DFT results

Compound & Space group & Theory & Remark & Excess enthalpy over a mechanical mixture of P3m1 BaAlGeH and P3m1 BaAlSiH [meV atom⁻¹] \\
\hline
rhombohedral Ba3Al3SiGe2H3 & R3 & PBE+D3(BJ) & doubtful: it includes the strain energy of another functional's geometry & -0.100 \\